[r2SCAN+rVV10] interstitial H near the interface of amorphous SiO2 on monolayer MoS2, 0.4 Å into the monolayer MoS2 from interface 1, bonded to 1 O at charge +1, bonded to 1 S at charge -1 (remark: one site in one model; shallow levels aren't counted; its depth differs with its charge): stable charge with the Fermi level at the VBM of monolayer MoS2 = 1 e, stable charge with the Fermi level at the CBM of monolayer MoS2 = -1 e